DFT results

CaSn2O4 (Imma), (001) surface, ending in Sn over 2 O, from the bulk band edges by r²SCAN → electron affinity 1.78 eV
Na₂SiO₂(OH)₂·4H₂O (P1̄, triclinic), H vacancy (VH), site 2i at 0.28 0.92 0.44, in the growth that favours it most by r2SCAN+rVV10 with HSE06 band edges → formation energy with Fermi level at valence band top (charge +1) 0.83 eV, formation energy with Fermi level at valence band top (charge 0) 2.07 eV, formation energy with Fermi level at valence band top (charge -1) 4.15 eV
monoclinic HfO₂, Inᵢ diffusion, 1+ charge state by r²SCAN → migration barrier (within the (1 0 0) plane) 2.16 eV, upper bound on the migration barrier (in all three dimensions) 2.31 eV
L12 CrPt₃, dilute-limit Sb incorporation by r²SCAN (remark: it replaces Cr; with a chemical potential of -1.19 eV for the replaced atom) → heat of solution from its element -0.42 eV
3R-AgInO₂, self-localized electron by r²SCAN (remark: no self-trapped carrier was found) → trapping energy 0.00 eV
SrHgPb (P6₃mc, hexagonal), (101̄2) surface, outermost layer a half-occupied layer of Hg, subsurface Pb and 2 Sr and, on the other side, outermost layer a half-occupied layer of Hg, subsurface Pb by r²SCAN → mean surface energy 0.59 J/m², mean tensile surface stress averaged over directions 0.6 N/m
Ag₂CdSiSeS₃ (Cm, monoclinic), (1 1 0) surface, outermost layer a half-occupied layer of Se, subsurface Cd, from the bulk band edges by r²SCAN → ionization potential 5.48 eV
RbTbSe₂ (R3̄m, rhombohedral), (0001) surface, outermost layer a half-occupied layer of Rb, subsurface Se, from the bulk band edges by HSE (remark: The ionisation energy lies outside the usual range, so it may be wrong; 4f levels left out) → ionization potential 2.06 eV
Y₂FeAl₄Ge₂ (I4/mmm, tetragonal), (1 0 1) surface, outermost layer Al, subsurface Ge by r²SCAN → surface energy 1.53 J/m²
Ga₄As₃P (P4̄3m, cubic), neutral As vacancy (VAs), As-rich by r²SCAN → unrelaxed formation energy 4.28 eV
rock-salt MgO, Ti–vacancy defect pair (TiMg–VO) by PBE0 → transition level above valence band (+3/+2) 2.88 eV, transition level above valence band (+2/+1) 3.53 eV, transition level above valence band (+1/0) 4.99 eV, transition level above valence band (0/-1) 6.67 eV
tetragonal AgInS₂, S on the In site (SIn), in the growth that favours it most by r2SCAN with HSE06 band edges → formation energy with Fermi level in mid gap 2.31 eV
GaP, Ti migration by the interstitial mechanism, zinc-blende, charge +1, unpaired electrons: 3 by RPA+ on r2SCAN's orbitals → migration barrier (in all three dimensions) 1.84 eV
LiBO2 (I-42d), Gd on Li's site by r2SCAN with HSE06 band edges → unpaired electrons outside 4f shells (charge +2) 0.00, unpaired electrons outside 4f shells (charge 0) 0.00, unpaired electrons outside 4f shells (charge -1) 1, unpaired electrons outside 4f shells (charge -2) 0.00, unpaired electrons outside 4f shells (charge -3) 1, unpaired electrons outside 4f shells (charge -4) 0.00
Mo2B3 (Cmcm), (010) surface, ending in Mo over B by r²SCAN → surface energy 2.57 J/m²
CuAu-ordered Ga₂SbAs, Ga vacancy (VGa) by r2SCAN+rVV10 with HSE06 band edges (remark: further charges may be stable) → emission width at 300 K (hole capture at charge -2) 0.21 eV
K₃HSe₂O₈ (C2/c, monoclinic), (1 0 0) surface, outermost layer K, subsurface 2 O by r²SCAN → surface energy 0.20 J/m²
Sr₃In₄Pb (Cmcm, orthorhombic), (0 0 1) surface, outermost layer a half-occupied layer of SrPb, subsurface Sr by r²SCAN → tensile surface stress averaged over directions 0.9 N/m
MnGe (P213), neutral Mn vacancy, Mn-rich by r²SCAN → unrelaxed formation energy 1.24 eV, change of net moment 3.7 μB
rhombohedral β-CuSCN, S-site F (FS) by HSE (remark: further charges may be stable) → transition level above valence band (0/-1) 0.77 eV, transition level below conduction band (0/-1) 2.65 eV
wurtzite GaN, F–In defect pair (FN–InGa) by r²SCAN → binding energy (positive if they attract) (F_N(+2) + In_Ga(0) → F_N–In_Ga(+2)) 0.12 eV, binding energy (positive if they attract) (F_N(0) + In_Ga(0) → F_N–In_Ga(0)) 0.76 eV
NiPd₃ (P4/mmm, tetragonal), (1 0 0) surface, outermost layer a half-occupied layer of NiPd, subsurface 2 Pd by r²SCAN → moment within spheres of topmost atoms (Ni) 1.18 μB, moment within spheres of topmost atoms (Pd) 0.29 μB
UTeS (Pnma, orthorhombic), (1 0 1) surface, outermost layer Te, subsurface U by r²SCAN → surface energy 0.48 J/m²
zinc-blende GaAs (F4̄3m, cubic), Be–Se defect pair (BeGa–SeAs) by HSE (remark: shallow levels aren't counted) → only stable charge 0 e